Simulation summary

DD-PBE0 on HSE06 geometries run on Si2N2O (Cmc21), O on N's site next to a vacancy of Si, charge 0, spin 1/2, about C1 symmetry, nucleus: Si with 1 O at 1.61 Å and 3 N at 1.69 to 1.79 Å, 2.51 Å from the atom with the most spin (remark: the isotropic part lacks core polarization) finished: ²⁹Si isotropic hyperfine coupling constant = -13.4 MHz, axial component b of the ²⁹Si hyperfine tensor (A∥ = a + 2b) = -1.86 MHz
LAK ΔSCF on r2SCAN geometries run on In-Ga-Zn oxide (amorphous, 10:1:1 metal atomic ratio), O atom (neighbours Zn at 1.92 Å (which has 4 O), In at 2.07 Å (6 O), In at 2.11 Å (6 O)), defect-free, melt-quenched sample 3 (remark: not checked against measurements; a learned potential made the glass) finished: core-electron binding energy shift ΔCEBE of O 1s from the O mean in the defect-free film = -0.56 eV
r2SCAN run on Ge-doped wurtzite GaN with Ge on 6.25% of cation sites and charge-compensating vacancies on 2.08% of cation sites, stress-free, Ga44Ge3N48 SQS supercell, one configuration (remark: not checked against measurements) finished: ε11^S (static, ⊥ c) = 9.80, static dielectric constant along c at fixed strain = 10.75
r2SCAN ΔSCF run on In-Ga-Zn oxide (amorphous, 1:2:1 metal atomic ratio), In atom (with a share of the trapped electrons; neighbours O at 2.11, 2.13, 2.31 and 2.50 Å; nearest metal In at 2.92 Å; 2.64 Å from the defect) at interstitial H (charge -1; as a hydroxyl; nearest metals In at 2.5 Å, In at 2.6 Å, In at 2.6 Å, Ga at 2.9 Å and In at 3.0 Å) (remark: not checked against measurements; a learned potential made the glass; it may ionize in a larger cell; metals trap two of the electrons, and in HSE06 such forms are almost never as stable as charge +1; includes a lasting rearrangement of the glass; without the cell's charged background, about 0.2 eV higher per unit of positive charge) finished: core-electron binding energy shift ΔCEBE of In 3d from the In mean in the defect-free film = -0.48 eV